Simulation summary

- Y2TaNbO8 (I-4), 1 + 1 superlattice: GGA-PBEsol ΔE_f -3.32 eV per atom
- BaSrSn2N4 (I-4), 1 + 1 superlattice: GGA-PBEsol V/N 17.5 A^3/atom
- ordered Mo0.5W0.5Fe3 (Amm2), 1 + 1 superlattice: PET-OMat-S (machine-learned potential) G_VRH 71.75 GPa, E_Hill 190.4 GPa, Γ-point frequency of the computational cell's topmost phonon branch 275.9 1/cm, Poisson's ratio (Voigt–Reuss–Hill average) 0.327, longitudinal sound velocity v_l (polycrystalline) 5.215 km s⁻¹, S-wave velocity of the polycrystalline material 2.644 km s⁻¹
- Cr2Mn3Al (P4/mmm): SOGGA ΔE_f -0.16 eV per atom
- Sc6AsPS4 (Pmmm), 1 + 1 superlattice: BEEF-vdW (remark: doubtful: it includes the strain energy of another functional's geometry) ΔE_f -1.77 eV per atom
- Zr3Ti3CN2 (P-31m), 2 + 2 superlattice: GGA-PBEsol ΔE_f -1.08 eV per atom
- ZrCu2Ag3 (Imm2): r²SCAN crystallographic density D_x 9.284 g/cm³, mean distance to the closest neighbouring atom 2.673 Å, unit-cell edge length a 5.053 Å, lattice parameter b 5.334 Å, c-axis lattice parameter 7.193 Å, average distance d_avg from Zr to the 16 nearest atoms 3.059 Å
- ordered Zr0.5Ti0.5Ni2 (Cmmm): MACE-MPA-0 (machine-learned potential) G_VRH 39.08 GPa, E_Hill 107.1 GPa, Poisson's ratio (Voigt–Reuss–Hill average) 0.370, longitudinal sound velocity v_l (polycrystalline) 4.992 km s⁻¹, S-wave velocity of the polycrystalline material 2.269 km s⁻¹, Debye temperature Θ_D from the average sound velocity 318.8 K
- SnPbBiSbO4Cl2 (Amm2), 1 + 1 superlattice: r²SCAN crystallographic density D_x 6.854 g/cm³, mean distance to the closest neighbouring atom 2.379 Å, unit-cell edge length a 5.491 Å, lattice parameter b 5.545 Å, c-axis lattice parameter 12.60 Å, average distance d_avg from Sb to the 4 nearest atoms 2.111 Å
- UCo2Pt2Sn (Imm2), 1 + 1 superlattice: GGA-PBEsol (remark: doubtful) DOS near E_F (about ±0.4 eV) 1.344 states/eV per atom, spin polarization around the Fermi energy 47.37 %, largest on-site spin moment 1.254 μ_B
- rutile GeO2 (P42/mnm): AM05 onset energy of strong light absorption (abs. coeff. 10/μm) 4.068 eV, reflectivity R(λ = 589 nm) 15.06 %, refractive index n (λ = 589 nm) 2.268, extinction coefficient κ (λ = 589 nm) 0.027, refractive index n (λ = 193 nm) 2.349, extinction coefficient κ (λ = 193 nm) 0.535 [experiment: refractive index = 2.05 (tetragonal, rutile)]
- SnTeSe (P3m1), 3 + 3 superlattice: rev-vdW-DF2 computed band gap E_g 0.00 eV